Compound & System & Functional & Remark & Result \\
\hline
gas-phase reaction SiBr4 + NH3 → SiBr3(NH2) + HBr & - & transition-state theory on PBE0-D3(BJ) & not checked against measurements; the barrier from the reactants' complex may be much higher & log10(k′/s⁻¹), with k′ the pseudo-first-order rate constant at 100 Pa co-reactant and 200 °C -3.0; log10(k′/s⁻¹), with k′ the pseudo-first-order rate constant at 100 Pa co-reactant and 300 °C -2.0; log10(k′/s⁻¹), with k′ the pseudo-first-order rate constant at 100 Pa co-reactant and 400 °C -1.3 \\
gas-phase reaction NiCp2 + H2 → NiCpH + CpH & - & transition-state theory on PBE0-D3(BJ) & not checked against measurements; the saddle lies below the separated products; oxidative addition wasn't searched & log10(k′/s⁻¹), with k′ the pseudo-first-order rate constant at 100 Pa co-reactant and 200 °C -10.7; log10(k′/s⁻¹), with k′ the pseudo-first-order rate constant at 100 Pa co-reactant and 300 °C -8.0; log10(k′/s⁻¹), with k′ the pseudo-first-order rate constant at 100 Pa co-reactant and 400 °C -6.0 \\
gas-phase reaction ZrCp2Me2 + H2O → ZrCpMe2(OH) + CpH & - & transition-state theory on ωB97M-V//PBE0-D3(BJ) & not checked against measurements; the barrier from the reactants' complex may be much higher & log10(k′/s⁻¹), with k′ the pseudo-first-order rate constant at 100 Pa co-reactant and 200 °C -8.5; log10(k′/s⁻¹), with k′ the pseudo-first-order rate constant at 100 Pa co-reactant and 300 °C -6.5; log10(k′/s⁻¹), with k′ the pseudo-first-order rate constant at 100 Pa co-reactant and 400 °C -5.1 \\
gas-phase reaction InF3 + H2S → InF2(SH) + HF & - & transition-state theory on r2SCAN-D4//PBE0-D3(BJ) & not checked against measurements; the saddle lies below the separated products; the reactants first form a complex; the barrier from the reactants' complex may be much higher; at the collision or kT/h limit & log10(k′/s⁻¹), with k′ the pseudo-first-order rate constant at 100 Pa co-reactant and 400 °C 6.8 \\
the gas-phase reaction Hf(MeCp)2Me(OMe) + H2O → Hf(MeCp)Me(OH)(OMe) + MeCpH & - & transition-state theory on r2SCAN-D4//PBE0-D3(BJ) & not checked against measurements; the barrier from the reactants' complex may be much higher & log10(k′/s⁻¹), with k′ the pseudo-first-order rate constant at 100 Pa co-reactant and 200 °C -4.2; log10(k′/s⁻¹), with k′ the pseudo-first-order rate constant at 100 Pa co-reactant and 300 °C -3.1; log10(k′/s⁻¹), with k′ the pseudo-first-order rate constant at 100 Pa co-reactant and 400 °C -2.3 \\
gas-phase reaction Y(Me-amd)3 + H2O → Y(OH)(Me-amd)2 + HMe-amd & Me-amd: N,N'-dimethylacetamidinato & transition-state theory on PBE0-D3(BJ) & not checked against measurements; the saddle lies below the separated products; the reactants first form a complex; the barrier from the reactants' complex may be much higher & log10(k′/s⁻¹), with k′ the pseudo-first-order rate constant at 100 Pa co-reactant and 200 °C 6.7; log10(k′/s⁻¹), with k′ the pseudo-first-order rate constant at 100 Pa co-reactant and 300 °C 6.8; log10(k′/s⁻¹), with k′ the pseudo-first-order rate constant at 100 Pa co-reactant and 400 °C 6.0 \\
the gas-phase reaction Zr(OiPr)4 + H2S → Zr(OiPr)3(SH) + iPrOH & - & transition-state theory on ωB97M-V//PBE0-D3(BJ) & not checked against measurements; the saddle lies below the separated products; the barrier from the reactants' complex may be much higher & log10(k′/s⁻¹), with k′ the pseudo-first-order rate constant at 100 Pa co-reactant and 200 °C -0.7; log10(k′/s⁻¹), with k′ the pseudo-first-order rate constant at 100 Pa co-reactant and 300 °C -0.5; log10(k′/s⁻¹), with k′ the pseudo-first-order rate constant at 100 Pa co-reactant and 400 °C -0.3 \\
gas-phase reaction MoCp(allyl)(CO)2 + NH3 → MoCp(NH2)(CO)2 + propene & - & transition-state theory on ωB97M-V//PBE0-D3(BJ) & not checked against measurements; the barrier from the reactants' complex may be much higher & log10(k′/s⁻¹), with k′ the pseudo-first-order rate constant at 100 Pa co-reactant and 200 °C -11.9; log10(k′/s⁻¹), with k′ the pseudo-first-order rate constant at 100 Pa co-reactant and 300 °C -9.4; log10(k′/s⁻¹), with k′ the pseudo-first-order rate constant at 100 Pa co-reactant and 400 °C -7.6 \\
gas-phase reaction Sn(tBu)(NMe2)3 + HF → SnF(NMe2)3 + isobutane & - & transition-state theory on r2SCAN-D4//PBE0-D3(BJ) & not checked against measurements; the barrier from the reactants' complex may be much higher & log10(k′/s⁻¹), with k′ the pseudo-first-order rate constant at 100 Pa co-reactant and 200 °C -6.4; log10(k′/s⁻¹), with k′ the pseudo-first-order rate constant at 100 Pa co-reactant and 300 °C -4.9; log10(k′/s⁻¹), with k′ the pseudo-first-order rate constant at 100 Pa co-reactant and 400 °C -3.8 \\
gas-phase reaction ReO3Me + H2O → ReO3(OH) + CH4 & - & transition-state theory on PBE0-D3(BJ) & not checked against measurements; the barrier from the reactants' complex may be much higher & log10(k′/s⁻¹), with k′ the pseudo-first-order rate constant at 100 Pa co-reactant and 200 °C -13.1; log10(k′/s⁻¹), with k′ the pseudo-first-order rate constant at 100 Pa co-reactant and 300 °C -10.4; log10(k′/s⁻¹), with k′ the pseudo-first-order rate constant at 100 Pa co-reactant and 400 °C -8.4 \\
gas-phase reaction GeCp2 + H2O → GeCp(OH) + CpH & - & transition-state theory on PBE0-D3(BJ) & not checked against measurements; the barrier from the reactants' complex may be much higher & log10(k′/s⁻¹), with k′ the pseudo-first-order rate constant at 100 Pa co-reactant and 200 °C -3.2; log10(k′/s⁻¹), with k′ the pseudo-first-order rate constant at 100 Pa co-reactant and 300 °C -2.3; log10(k′/s⁻¹), with k′ the pseudo-first-order rate constant at 100 Pa co-reactant and 400 °C -1.6 \\
gas-phase reaction B(OiPr)3 + HF → BF(OiPr)2 + iPrOH & - & transition-state theory on CCSD(T)//PBE0-D3(BJ) & not checked against measurements; the barrier from the reactants' complex may be much higher & log10(k′/s⁻¹), with k′ the pseudo-first-order rate constant at 100 Pa co-reactant and 200 °C -5.5; log10(k′/s⁻¹), with k′ the pseudo-first-order rate constant at 100 Pa co-reactant and 300 °C -4.1; log10(k′/s⁻¹), with k′ the pseudo-first-order rate constant at 100 Pa co-reactant and 400 °C -3.0 \\
the gas-phase reaction Sn(NMe2)4 + NH3 → Sn(NH2)(NMe2)3 + HNMe2 & - & transition-state theory on r2SCAN-D4//PBE0-D3(BJ) & not checked against measurements; the barrier from the reactants' complex may be much higher & log10(k′/s⁻¹), with k′ the pseudo-first-order rate constant at 100 Pa co-reactant and 200 °C 0.3; log10(k′/s⁻¹), with k′ the pseudo-first-order rate constant at 100 Pa co-reactant and 300 °C 0.8; log10(k′/s⁻¹), with k′ the pseudo-first-order rate constant at 100 Pa co-reactant and 400 °C 1.1 \\
gas-phase reaction B(OMe)3 + NH3 → B(NH2)(OMe)2 + MeOH & - & transition-state theory on ωB97M(2)//PBE0-D3(BJ) & not checked against measurements; the barrier from the reactants' complex may be much higher & log10(k′/s⁻¹), with k′ the pseudo-first-order rate constant at 100 Pa co-reactant and 200 °C -9.6; log10(k′/s⁻¹), with k′ the pseudo-first-order rate constant at 100 Pa co-reactant and 300 °C -7.5; log10(k′/s⁻¹), with k′ the pseudo-first-order rate constant at 100 Pa co-reactant and 400 °C -6.0 \\
gas-phase reaction Si3H8 + HF → SiH2(SiH3)F + SiH4 & - & transition-state theory on ωB97M-V//PBE0-D3(BJ) & not checked against measurements; the barrier from the reactants' complex may be much higher & log10(k′/s⁻¹), with k′ the pseudo-first-order rate constant at 100 Pa co-reactant and 200 °C -13.0; log10(k′/s⁻¹), with k′ the pseudo-first-order rate constant at 100 Pa co-reactant and 300 °C -10.2; log10(k′/s⁻¹), with k′ the pseudo-first-order rate constant at 100 Pa co-reactant and 400 °C -8.2 \\
gas-phase reaction SiI4 + H2O → SiI3(OH) + HI & - & transition-state theory on CCSD(T)//PBE0-D3(BJ) & not checked against measurements; the barrier from the reactants' complex may be much higher & log10(k′/s⁻¹), with k′ the pseudo-first-order rate constant at 100 Pa co-reactant and 200 °C -6.3; log10(k′/s⁻¹), with k′ the pseudo-first-order rate constant at 100 Pa co-reactant and 300 °C -4.7; log10(k′/s⁻¹), with k′ the pseudo-first-order rate constant at 100 Pa co-reactant and 400 °C -3.5 \\
gas-phase reaction SeH2 + H2O → SeH(OH) + H2 & - & transition-state theory on r2SCAN-D4//PBE0-D3(BJ) & not checked against measurements; the barrier from the reactants' complex may be much higher & log10(k′/s⁻¹), with k′ the pseudo-first-order rate constant at 100 Pa co-reactant and 200 °C -34.8; log10(k′/s⁻¹), with k′ the pseudo-first-order rate constant at 100 Pa co-reactant and 300 °C -28.0; log10(k′/s⁻¹), with k′ the pseudo-first-order rate constant at 100 Pa co-reactant and 400 °C -23.3 \\
gas-phase reaction Ta(NtBu)(NMe2)3 + HF → Ta(NtBu)F(NMe2)2 + HNMe2 & - & transition-state theory on ωB97M-V//PBE0-D3(BJ) & not checked against measurements; the reactants first form a complex; the barrier from the reactants' complex may be much higher & log10(k′/s⁻¹), with k′ the pseudo-first-order rate constant at 100 Pa co-reactant and 200 °C 5.8; log10(k′/s⁻¹), with k′ the pseudo-first-order rate constant at 100 Pa co-reactant and 300 °C 5.2; log10(k′/s⁻¹), with k′ the pseudo-first-order rate constant at 100 Pa co-reactant and 400 °C 4.9 \\
gas-phase reaction Sn(NEtMe)4 + HF → SnF(NEtMe)3 + HNEtMe & - & transition-state theory on PBE0-D3(BJ) & not checked against measurements; the reactants first form a complex; the barrier from the reactants' complex may be much higher & log10(k′/s⁻¹), with k′ the pseudo-first-order rate constant at 100 Pa co-reactant and 300 °C 6.7; log10(k′/s⁻¹), with k′ the pseudo-first-order rate constant at 100 Pa co-reactant and 400 °C 6.0 \\
the gas-phase reaction HfCp2Me2 + H2O → HfCp2Me(OH) + CH4 & - & transition-state theory on PBE0-D3(BJ) & not checked against measurements; the barrier from the reactants' complex may be much higher & log10(k′/s⁻¹), with k′ the pseudo-first-order rate constant at 100 Pa co-reactant and 200 °C -2.5; log10(k′/s⁻¹), with k′ the pseudo-first-order rate constant at 100 Pa co-reactant and 300 °C -1.8; log10(k′/s⁻¹), with k′ the pseudo-first-order rate constant at 100 Pa co-reactant and 400 °C -1.3 \\
gas-phase reaction Zr(OMe)4 + NH3 → Zr(NH2)(OMe)3 + MeOH & - & transition-state theory on CCSD(T)//PBE0-D3(BJ) & not checked against measurements; the saddle lies below the separated products; the barrier from the reactants' complex may be much higher & log10(k′/s⁻¹), with k′ the pseudo-first-order rate constant at 100 Pa co-reactant and 200 °C -1.6; log10(k′/s⁻¹), with k′ the pseudo-first-order rate constant at 100 Pa co-reactant and 300 °C -0.7; log10(k′/s⁻¹), with k′ the pseudo-first-order rate constant at 100 Pa co-reactant and 400 °C 0.0 \\
gas-phase reaction MgH2 + NH3 → MgH(NH2) + H2 & - & transition-state theory on ωB97M(2)//PBE0-D3(BJ) & not checked against measurements; the barrier from the reactants' complex may be much higher & log10(k′/s⁻¹), with k′ the pseudo-first-order rate constant at 100 Pa co-reactant and 200 °C 2.1; log10(k′/s⁻¹), with k′ the pseudo-first-order rate constant at 100 Pa co-reactant and 300 °C 2.5; log10(k′/s⁻¹), with k′ the pseudo-first-order rate constant at 100 Pa co-reactant and 400 °C 2.8 \\
gas-phase reaction GaH3 + HF → GaH2F + H2 & - & transition-state theory on CCSD(T)//PBE0-D3(BJ) & not checked against measurements; the barrier from the reactants' complex may be much higher & log10(k′/s⁻¹), with k′ the pseudo-first-order rate constant at 100 Pa co-reactant and 200 °C 0.9; log10(k′/s⁻¹), with k′ the pseudo-first-order rate constant at 100 Pa co-reactant and 300 °C 1.4; log10(k′/s⁻¹), with k′ the pseudo-first-order rate constant at 100 Pa co-reactant and 400 °C 1.8 \\
gas-phase reaction Ir(hfac)(cod) + H2 → IrH(cod) + Hhfac & cod: 1,5-cyclooctadiene, hfac: hexafluoroacetylacetonato & transition-state theory on ωB97M(2)//PBE0-D3(BJ) & not checked against measurements; the saddle lies below the separated products; oxidative addition wasn't searched & log10(k′/s⁻¹), with k′ the pseudo-first-order rate constant at 100 Pa co-reactant and 200 °C -13.2; log10(k′/s⁻¹), with k′ the pseudo-first-order rate constant at 100 Pa co-reactant and 300 °C -8.9; log10(k′/s⁻¹), with k′ the pseudo-first-order rate constant at 100 Pa co-reactant and 400 °C -5.9 \\